Simulation summary

Q: What does hybrid DFT (HSE06) give for Th2LaO4N (Cm, monoclinic)?
A: The calculated lowest direct bandgap is 3.29 eV.

Task: estimate the DFT (r2SCAN) result for Y4AsP3 (C2/m).
Answer: enthalpy of formation -1.85 eV per atom

Q: What does r2SCAN+rVV10 give for the cesium thallium iodide Cs2Tl3I7 (P4/mmm, tetragonal)?
A: The theoretical density is 5.21 g/cm^3, the decomposition energy ΔEd (compound minus competing phases) is 40 meV per atom and the energy of cohesion is 2.51 eV per atom.

Task: estimate the r2SCAN+rVV10 result for the rubidium nickel selenide Rb2Ni3Se4 (Fddd, orthorhombic).
Answer: enthalpy of formation -0.75 eV per atom

Task: estimate the DFT (r2SCAN) result for layered perovskite MnK2F4.
Answer: theoretical density 3.04 g/cm^3, decomposition energy ΔEd (compound minus competing phases) 1 meV per atom and energy of cohesion 4.19 eV per atom
Experimentally, it has a density of 3 g/cm³ (K2NiF4 type, pycnometry).

Task: estimate the DFT (r2SCAN) result for Ni3AgO2F6 (P-3m1, trigonal).
Answer: theoretical density 4.71 g/cm^3, decomposition energy ΔEd (compound minus competing phases) 116 meV per atom, energy of cohesion 3.93 eV per atom and N(EF) 0.07 per eV per atom

Q: What does r2SCAN+U give for the copper vanadium oxide CuVO3 (Cmcm, orthorhombic)?
A: The enthalpy of formation is -1.75 eV per atom.

Task: estimate the DFT (PBE) result for SiO(SO4) (C2/c).
Answer: theoretical density 3.17 g/cm^3, decomposition energy ΔEd (compound minus competing phases) 111 meV per atom and energy of cohesion 5.00 eV per atom